Within LDA on PBEsol geometries, amorphous-phase Co65Ti35 (melt-quenched, collinear ferromagnetic initialisation) (remark: a learned potential made the glass) is found to have an average absolute local moment of 0.14 μB and a maximum local moment size of 1.12 μB.